First-principles data

formula	case	functional	remark	ω_harm [cm⁻¹]
hydroxylated α-cristobalite SiO₂(101) (single silanols, 4.9 OH/nm²)	loss peak (mostly the umbrella of CH3 bonded to Si) in the infrared difference spectrum (after less before, reacting groups only, field normal to the surface, 20 cm-1 line width) of the step O-SiMe3* + BCl3 → O-BCl2* + SiMe3Cl (earlier: SiMe3(NMe2) binds at O-H and loses NMe2 as HNMe2), 1.6 nm² surface cell	r2SCAN+rVV10	such values missed their lab check in r2SCAN+rVV10; the product may have lower forms	1275